DFT results

Q: What does rev-vdW-DF2 give for the band of the O-H stretch of OH bonded to Hf (the highest in wavenumber of 3 such; one mode per cell) at the reacting site before the step Hf-O-H* + AlMe3 → Hf-O-AlMe2* + CH4 (earlier: HfCl4 binds at O-H and loses Cl as HCl, then H2O replaces the grafted group's Cl with OH, releasing HCl (three times)) on OH-terminated α-cristobalite SiO2(101) with 4.9 single Si-OH groups per nm² (A_cell = 1.6 nm²) (remark: such values missed their lab check in r2SCAN+rVV10)?
A: The harmonic wavenumber is 3804 cm-1.